Computed values

- GaAlS3 in R32, selenium at the sulfur position (site 1 of 2), site fraction 1/24: PET-OMat-S (machine-learned potential) substitution energy E_sub 0.41 eV
- ordered Ga0.8Al0.2As in I-4m2, tellurium at the arsenic position (site 1 of 3), site fraction 1/15: DFT (PBEsol) substitution energy E_sub 1.09 eV
- V2P in Pnma, molybdenum at the vanadium position (13-fold site), site fraction 1/16: r2SCAN meta-GGA substitution energy E_sub 0.71 eV
- Hf5GaSb3 in P63/mcm, Sn substituting for Sb, 1 in 12: MS0 (remark: doubtful: it includes the strain energy of another functional's geometry) substitution energy E_sub 0.05 eV
- VIr3 in Pm-3m, antimony at the vanadium position, site fraction 1/8: optB88-vdW (remark: doubtful: it includes the strain energy of another functional's geometry) substitution energy E_sub 3.25 eV
- ordered Sn0.375Si0.625 in I-42m, bismuth at the tin position (site 2 of 2), site fraction 1/15: DFT-LDA (remark: doubtful) substitution energy E_sub 1.07 eV
- Ti2NbB4 in Immm, zirconium at the niobium position, site fraction 1/5: SCAN (remark: doubtful: it includes the strain energy of another functional's geometry) substitution energy E_sub -0.27 eV
- AuAg12Sn3 in Amm2, Zn substituting for Sn (site 1 of 2), 1 in 6: MACE-MPA-0 (machine-learned potential) substitution energy E_sub 0.04 eV
- Sc3Cu3SiGe2 in P31m, platinum at the copper position, site fraction 1/9: HSE06 hybrid DFT substitution energy E_sub -1.46 eV
- TiSnS2Se2 in P3m1, antimony at the selenium position (site 3 of 4), site fraction 1/16: r2SCAN meta-GGA (remark: doubtful: it includes the strain energy of another functional's geometry) substitution energy E_sub 1.58 eV
- Ta5Ru3 in P4/mmm, hafnium at the tantalum position (site 3 of 3), site fraction 1/20: BEEF-vdW (remark: doubtful: it includes the strain energy of another functional's geometry) substitution energy E_sub -0.57 eV
- Ca2IrPd3Sn4 in P-4m2, Bi substituting for Sn (site 1 of 3), 1 in 16: optPBE-vdW (remark: doubtful: it includes the strain energy of another functional's geometry) substitution energy E_sub 0.46 eV
- Ti4VC2N3 in R3m, oxygen at the nitrogen position (site 3 of 3), site fraction 1/12: SOGGA11 (remark: doubtful: it includes the strain energy of another functional's geometry) substitution energy E_sub -1.33 eV
- MgHg2Zn5S8 in P3m1, antimony at the zinc position (site 4 of 5), site fraction 1/15: r2SCAN meta-GGA substitution energy E_sub 3.36 eV
- KV3Sb5 in P6/mmm, In substituting for Sb (3-fold site), 1 in 15: DFT-LDA (remark: doubtful: it includes the strain energy of another functional's geometry) substitution energy E_sub 0.44 eV
- IrPd5 in P-6m2, zinc at the palladium position (site 2 of 3), site fraction 1/45: DFT (PBEsol) substitution energy E_sub -1.49 eV
- SrHfV2O8 in C2/m, S substituting for O (site 2 of 3), 1 in 32: HSE06 hybrid DFT substitution energy E_sub 2.31 eV
- Zr3Ta3Al2C4 in P3m1, tin at the aluminum position (next to 6 Al, 3 Ta and 3 Zr), site fraction 1/6: optB88-vdW (remark: doubtful: it includes the strain energy of another functional's geometry) substitution energy E_sub -0.13 eV
- TaIr in Pmma, manganese at the tantalum position (site 2 of 2), site fraction 1/12: r2SCAN meta-GGA substitution energy E_sub 0.46 eV
- FeCo2NiB4 in Pm, C substituting for B (site 3 of 4), 1 in 16: r2SCAN+rVV10 substitution energy E_sub 2.21 eV
- Co3Si in P63/mmc, lead at the cobalt position, site fraction 1/18: vdW-DF-cx (remark: doubtful: it includes the strain energy of another functional's geometry) substitution energy E_sub 4.18 eV
- Ga2S2Te in I41md, Li substituting for Ga, 1 in 12: PET-OMat-S (machine-learned potential) substitution energy E_sub 0.23 eV
- Li8N2Te in I41md, arsenic at the nitrogen position, site fraction 1/8: optB88-vdW (remark: doubtful: it includes the strain energy of another functional's geometry) substitution energy E_sub 0.25 eV
- hexagonal InGaO3 in P63/mmc, P substituting for Ga, 1 in 6: DFT (PBEsol) substitution energy E_sub 2.69 eV